At the DFT-HSE06 level, boron-site strontium in zinc-blende boron phosphide (chemical potentials referenced to the elemental phases) (remark: not converged with the cell's size; not checked against measurements) shows a defect formation energy at mid-gap of 7.79 eV, a stable charge state q at midgap EF of 0.00 e, a ΔEf(q = +1) with the Fermi energy at the VBM of 7.32 eV, a ΔEf(q = 0) with the Fermi energy at the VBM of 7.79 eV and a ΔEf(q = -1) with the Fermi energy at the VBM of 8.85 eV.
According to r2SCAN with HSE06 band edges, interstitial palladium in cubic lanthanum oxide (chemical potentials referenced to the elemental phases) (remark: a lower state may be missing; not checked against measurements) has a defect formation energy at mid-gap of 2.21 eV and a stable charge state q at midgap EF of 0.00 e.